DFT results

KCNSe (Pbcm), (010) slab, slab thickness = 16.7 Å / r2SCAN meta-GGA / E_vac − E_VBM: 5.83 eV
Pb2CdSeTe2 (C2/m), (110) surface, 8.3 Å film / HSE06 hybrid DFT / E_vac − E_VBM: 5.09 eV
CsLi2Sb (Pmmn), (100) slab, slab thickness = 4.8 Å / DFT-LDA / E_vac − E_VBM: 2.47 eV
Fr2PdBr6 (Fm-3m), (111) slab, slab thickness = 12.4 Å / r²SCAN+D3(BJ)+SOC / E_vac − E_VBM: 6.22 eV
InSbSe, two-dimensional crystal / r²SCAN+rVV10 (remark: doubtful) / E_vac − E_VBM: 5.44 eV
CuIn2AsSe2 (I-4m2), (100) slab, slab thickness = 4.2 Å / AM05 / E_vac − E_VBM: 4.71 eV
barium hydride nitride (Ba2NH) (P-3m1), (11-20) slab, slab thickness = 7.7 Å / DFT-LDA / E_vac − E_VBM: 1.92 eV
ZrTi2Se6 (C2/m), two-dimensional crystal, thickness of 2 layers / r²SCAN+D3(BJ)-ATM / E_vac − E_VBM: 5.49 eV
BiSe2 (C2/m), sheet, 2 layers / TASK / E_vac − E_VBM: 5.03 eV
CsLuTe2 (P63/mmc), (11-20) slab, slab thickness = 6.6 Å / DFT (PBEsol) / E_vac − E_VBM: 3.89 eV
Be2Zn3SSe4 (I-4m2), (100) slab, slab thickness = 5.7 Å / HISS / E_vac − E_VBM: 6.45 eV
ordered LiBa0.5Sr0.5Bi (P-3m1), (11-20) slab, slab thickness = 4.9 Å / DFT-LDA / E_vac − E_VBM: 2.91 eV
K2PbSeTe (P21/m), (010) surface, 11.3 Å film / r2SCAN meta-GGA / E_vac − E_VBM: 4.16 eV
aluminium oxide (Al2O3) (P21/c), (010) slab, slab thickness = 18.0 Å / mBEEF / E_vac − E_VBM: 7.77 eV
Pb3Sn2Se2Te3 (R3m), (11-20) slab, slab thickness = 4.4 Å / r2SCAN meta-GGA / E_vac − E_VBM: 4.80 eV
ordered Ga0.25Al0.75P0.5Sb0.5 (Cm), (010) slab, slab thickness = 6.2 Å / DFT (PBEsol) / E_vac − E_VBM: 5.24 eV
silver aluminum diselenide (AgAlSe2) (P3m1), (11-20) slab, slab thickness = 5.6 Å / mTASK / E_vac − E_VBM: 5.65 eV
Bi5SbSe2Te7 (Cm), sheet, 1 layer / HISS / E_vac − E_VBM: 5.76 eV
Pb4CdS3Se2 (R3m), (11-20) slab, slab thickness = 4.2 Å / HISS / E_vac − E_VBM: 5.66 eV
ScBi3O6 (P21/c), (010) slab, slab thickness = 6.2 Å / DFT-LDA / E_vac − E_VBM: 5.82 eV
ordered BeHg0.5Zn1.5S3 (C2), (100) slab, slab thickness = 11.1 Å / DFT-LDA / E_vac − E_VBM: 6.19 eV
ordered Sr0.8Ca0.2S (I4/mmm), (100) slab, slab thickness = 4.2 Å / mBEEF / E_vac − E_VBM: 5.07 eV
monoclinic ruthenium tetraphosphide, (010) slab, slab thickness = 4.7 Å / DFT-LDA / E_vac − E_VBM: 5.42 eV
CsPdTe (C2/m), (010) slab, slab thickness = 6.9 Å / HSE06 hybrid DFT / E_vac − E_VBM: 3.94 eV